Computed values

* KLaO2 in R-3m, Ba substituting for La, 1 in 7: DFT (PBEsol) cell parameter a 3.711 Å, average distance from the dopant site to its 6 nearest neighbors 2.628 Å, change in cell volume per atom 1.330 %
* Hf₅NbN₆ (hafnium niobium nitride) in C2/m: DFT (PBEsol) cell parameter a 10.01 Å, unit cell dimension b 4.480 Å, c-axis lattice parameter 6.341 Å, density ρ 13.17 g/cm3, average nearest-neighbor distance 2.218 Å, β (conventional cell) 108.5 deg
* HgZn5SeTe5 in P3m1, Ga substituting for Zn (site 2 of 5), 1 in 15: DFT (PBEsol) cell parameter a 4.300 Å, c-axis lattice parameter 21.18 Å, average distance from the dopant site to its 4 nearest neighbors 2.700 Å, change in cell volume per atom 0.973 %
* Ti₃C₂Si MAX phase, As on the Si site, 1 in 8: DFT (PBEsol) cell parameter a 3.046 Å, c-axis lattice parameter 17.56 Å, average distance from the dopant site to its 6 nearest neighbors 2.681 Å, change in cell volume per atom 0.136 %